DFT results

- Br1 Cl1 Pd1 S1 [P-1]: r2SCAN+rVV10 electron effective mass 1.20 m_e
- LiBF4·H2O [Pnna]: r²SCAN electron effective mass 0.66 m_e
- O5 Re1 Y2 [I4/m]: r²SCAN electron effective mass 1.10 m_e
- C14H15NO5S [Cc]: r2SCAN+rVV10 electron effective mass 20.00 m_e